Ge2Si (space group I-4m2), -2% biaxial strain in the (110) plane
functional: Tersoff (force field)
minimum optical phonon frequency ω_min at the Γ point (imaginary modes negative): 133.1 cm-1

wurtzite SiC, initialized in the wurtzite phase
functional: HSE06@PBE
calculated energy gap: 3.24 eV
expt.: band gap = 3.33 eV (2H, indirect, exciton gap)

Nb₄AsP₃ (space group #25), (001) plane strained biaxially by -2%
functional: r2SCAN
a-axis lattice constant: 3.290 angstrom
unit-cell parameter b: 3.307 angstrom
cell length c: 11.76 angstrom
density ρ: 7.004 g/cc
average distance from each atom to its closest neighbor: 2.530 angstrom
shortest Nb–neighbor distance in the first coordination shell: 2.521 angstrom

ScGe₂SbSe₅ (space group #156), (0001) in-plane biaxial strain of -2.25%, no out-of-plane cell relaxation
functional: rev-vdW-DF2
remark: doubtful: the gap is so narrow that the bands may be inverted
electron effective mass: 0.55 m₀